Calculated properties

CoV2S6 in C2/m by r²SCAN+rVV10 => maximum integrated spin magnetization within an atomic sphere 1.23 Bohr magnetons